formula & case & functional & Voronoi spin population of the atom [electrons] \\
\hline
elemental silicon & N on a lattice site adjacent to Sn on a lattice site ($\mathrm{N_{Si}}$–$\mathrm{Sn_{Si}}$), charge 0, spin 1/2, about C3v symmetry, nucleus: Si with 1 N at 1.87 Å and 3 Si at 2.36 to 2.43 Å, 3.61 Å from the atom with the most spin, mean of 3 alike & PBEsol on HSE06 geometries & 0.034 \\